optB88-vdW//r2SCAN+rVV10 run on bare Cu(111) slab, reaction SiH3(NSi2H6) → SiH3* + NSi2H6* at a full inhibitor layer of butanethiol (bound by BuSH → C4H9S* + ½ H2; 6.1 per nm²), less one molecule per cell,, slab cell with a surface area of 1.48 nm² (remark: not checked against measurements; includes a rearrangement of the surface; other bonds change too; the inhibitors move aside, over an unknown barrier) finished: reaction energy (from the separated reactants to the adsorbed products) = 1.40 eV
transition-state theory on r2SCAN+rVV10 run on bare TiN(100), H2 adsorbed on a full inhibitor layer of trimethoxy(phenyl)silane (bound by SiPh(OMe)3 → SiC8H11O2* + CH3O*; 1.1 per nm²), 1.78 nm² cell, gas at 10 Pa (remark: this method missed its lab check on layers' densities and losses) finished: log10 of the equilibrium fractional coverage by the intact molecule, ignoring reactions (250 °C) = -8.7
transition-state theory on optB88-vdW//r2SCAN+rVV10 run on bare Ru(0001), bis(ethylcyclopentadienyl)ruthenium adsorbed on a full inhibitor layer of (tert-butyl)(dimethylamino)dimethylsilane (bound by SiMe2(tBu)(NMe2) → SiC8H20N* + ½ H2; 1.9 per nm²), 1.57 nm² cell, gas at 10 Pa (remark: not checked against measurements; with estimated vibrations) finished: log10 of the equilibrium fractional coverage by the intact molecule, ignoring reactions (250 °C) = -5.0
rev-vdW-DF2//r2SCAN+rVV10 run on bare W(110), reaction Mo(PhEt)2 → C16H19Mo* + H* (by C-H scission; Mo(PhEt)2 = bis(ethylbenzene)molybdenum) at a full inhibitor layer of butanethiol (bound by BuSH → C4H9S* + ½ H2; 6.1 per nm²), 1.48 nm² cell (remark: not checked against measurements; a structure isn't fully relaxed; from a constrained structure, not a true saddle; the inhibitors move aside, over an unknown barrier) finished: transition-state energy (relative to the separated reactants) = 6.11 eV, activation barrier (from the adsorbed state) = 6.59 eV, shift of the transition-state energy by the inhibitor (inhibited less uninhibited surface, each at its best site) = 9.36 eV